Calculated properties

Within DFT-r2SCAN, In at the Σ5 (310)[001] symmetric tilt grain boundary in bcc Mo (one solute atom per 0.78 nm²) (remark: this method missed its lab check) is found to have a segregation energy at the most stable site, relative to a substitutional site in bulk Mo (negative = favorable segregation) of -0.61 eV.
Within DFT-r2SCAN, F at the coincidence interface of Mo(110) with TiN(001) (most stable interstitial site, one solute atom per 0.84 nm², matched at 12:10 surface cells, rotated by 26.2°, TiN strained by -1.9% and -4.1%) (remark: not checked against measurements; an idealized interface, with no sites tried inside the TiN) is found to have a segregation energy relative to a substitutional site in bulk Mo (negative = favorable segregation) of -3.24 eV.